r²SCAN+rVV10//rev-vdW-DF2 run on atomic H adsorbed on Ru(0001) precovered with 1.9 (EtCp) per nm², 1.59 nm² cell (remark: the same calculation in rev-vdW-DF2 missed its lab check on clean surfaces; the clean surface's cell may differ in width) finished: ΔΔE_ads vs. clean surface (positive = weaker binding) = 0.01 eV
PBEsol at r²SCAN's lattice run on alpha-aluminum oxide (#167), N-for-O substitution (N_O), charge +3, C1 symmetry, local vibrational mode: the only one (remark: its lab check passed, but had no case like this; the structure may be metastable in r2SCAN; may lie within the host's longitudinal optical band) finished: wave number within the harmonic approximation = 886 cm-1
ωB97X-D3(BJ) run on product complex of the gas-phase silylation Ru(Me-amd)2(CO)2 + Si2H6 → Ru(Me-amd)(SiH3)(CO)2 + SiH3N(C(CH3)(NCH3))(CH3), singlet; Me-amd: N,N'-dimethylacetamidinate finished: r(Si–N) for the bond made in the reaction = 1.77 Å, Si–N Mayer BO (bond made in the reaction) = 1.05
HISS run on monoclinic hafnia (#14), In–vacancy complex (In_Hf–V_O), at the O site with 3 Hf neighbors (average distance 2.08 Å), spin moment 0 μB in the +1 charge state and 1 μB in the 0 charge state (remark: one charge is never the lowest (negative U); such values missed their lab check) finished: energy released on relaxing charge state +1 from the equilibrium geometry of charge state 0 to its own = 1.52 eV, Huang–Rhys factor for lattice relaxation after the charge-state change 0 → +1, evaluated in charge state +1 = 56, effective vibrational quantum ħΩ at charge +1 along the generalized coordinate Q between charge states +1 and 0 = 24 meV, energy released on relaxing charge state 0 from the equilibrium geometry of charge state +1 to its own = 1.47 eV, Huang–Rhys factor for lattice relaxation after the charge-state change +1 → 0, evaluated in charge state 0 = 54, effective vibrational quantum ħΩ at charge 0 along the generalized coordinate Q between charge states +1 and 0 = 23 meV